{"formula": "orthorhombic Ir1 Zr1", "sg": "Cmcm", "xc": "PBEsol", "remark": "not checked against measurements", "G/A (ballistic) across (111) [×10¹⁵ S/m²]": 0.563, "⟨G/A⟩ in the ballistic limit, averaged over all plane normals [×10¹⁵ S/m²]": 0.450}
{"formula": "gas-phase reaction Y(iBu)3 → YH(iBu)2 + Me2C=CH2", "xc": "ωB97M(2)//PBE0-D3(BJ)", "remark": "not checked against measurements; the saddle lies below the separated products", "one-step enthalpic barrier at 298 K [kJ mol⁻¹]": 64.6}
{"formula": "a-Ta2O5 with a surface OH coverage of 4.7 per nm²", "case": "H2 adsorbed on a full inhibitor layer of (dimethylamino)trimethylsilane (bound by SiMe3(NMe2) + H* → SiC3H9* + C2H7N; 3.9 per nm²), lateral cell area: 1.27 nm²", "xc": "r²SCAN+rVV10", "remark": "this method missed its lab check on layers' densities and losses; one patch of a glass that a learned potential made; the slab has a lower form", "molecular E_ads, negative for exothermic adsorption [eV]": -0.06}
{"formula": "substitutional Ta at the Al site in an amorphous Al2O3 stack between TaN(001) electrodes with 4.8 extra O/nm²", "case": "site 2.4 Å from the electrode's outer plane (interface 1), 4 O neighbours, 8.0×10¹³ /cm²", "xc": "r2SCAN", "remark": "one site in one model; includes a wider rearrangement of the stack; not checked against measurements", "formation energy at the electrode's Fermi level (against bcc Ta and fcc Al) [eV]": 1.07}
{"formula": "H at the grain boundary of a Σ13 (431)[-111] symmetric tilt bicrystal of bcc Mo", "case": "areal solute density 0.99 atoms/nm²", "xc": "PBEsol", "remark": "the same calculation in r2SCAN missed its lab check", "E_seg at the most stable site (reference: most stable site in bulk Mo, negative = bound) [eV]": -0.82}
{"formula": "bare ruthenium(0001)", "case": "reaction Ru(EtCp)(dmpd) → C14H19Ru* + H* (by C-H scission; Ru(EtCp)(dmpd) = (2,4-dimethylpentadienyl)(ethylcyclopentadienyl)ruthenium) at a full inhibitor layer of pyridine (bound by pyridine → pyridine*; 2.5 per nm²), less one molecule per cell,, lateral cell area: 1.57 nm²", "xc": "optB88-vdW//r²SCAN+rVV10", "remark": "not checked against measurements", "reaction energy with the products still adsorbed, referenced to the separated reactants [eV]": -1.51}
{"formula": "cubic TaC (tantalum carbide)", "sg": "Fm-3m", "case": "vacancy-assisted Pt migration, replacing carbon, with a carbon-site vacancy as its partner", "xc": "PBEsol on r²SCAN geometries", "remark": "not checked against measurements", "E_b(solute–vacancy), with E_b > 0 for attraction [eV]": 0.13}
{"formula": "gas-phase dissociation NiCp(OH)⁺ → NiCp + OH⁺", "xc": "ωB97M-V//ωB97X-D3(BJ)", "remark": "not checked against measurements; spin-contaminated", "E_diss at 0 K [eV]": 8.72}
{"formula": "H3PO4 attack with Si–N bond breaking at the Si(OH)2-NH site of a Si(OH)2NH(SiH2NH)3 ring cluster representing silicon nitride in aqueous medium", "case": "plus 3 explicit H2O, etchant conc. 1 M, proceeding associatively", "xc": "ωB97M-V/SMD//B3LYP-D4", "remark": "this method missed its lab check; ωB97M-V's Si-N barriers are far below those from measured etch rates", "gas-phase electronic energy component of the Gibbs free energy of activation at 25 °C [kJ mol⁻¹]": -66.3, "continuum solvation component of the Gibbs free energy barrier at 25 °C [kJ mol⁻¹]": 29.5, "ZPE correction to the activation free energy at 25 °C [kJ mol⁻¹]": 14.6, "ΔH‡_thermal (25 °C, excl. ZPE) [kJ mol⁻¹]": -3.5, "−TΔS contribution to ΔG‡ at 25 °C [kJ mol⁻¹]": 64.1}
{"formula": "the gas-phase oxygen transfer MoO2I2 + CO → MoOI2 + CO2", "xc": "ωB97M-V on a saddle from the learned potential OrbMol-v2", "remark": "not checked against measurements; DFT didn't confirm this saddle", "transition-state electronic energy relative to the separated reactants (triplet path) [kJ/mol]": 239.7}
{"formula": "the reaction Ti(C6H6)2(g) + AlH3(N(CH3)3)(g) → TiAl(s) + 11/6 C6H6(g) + N(CH3)3(g) + CH4(g)", "xc": "ωB97M-V with measured sublimation enthalpies and rev-vdW-DF2's formation energy of the solid", "remark": "this method missed its lab check", "reaction enthalpy at 298 K [eV]": -2.44}
{"formula": "AlH(Me-amd) adsorbed on Ni(111)", "case": "Me-amd: N,N'-dimethylacetamidinate", "xc": "r²SCAN+rVV10//rev-vdW-DF2", "remark": "the same calculation in rev-vdW-DF2 missed its lab check; some starts fell apart, so it may be short-lived", "formation energy relative to Al(s), CH4(g), NH3(g) and H2(g) [eV]": 2.34}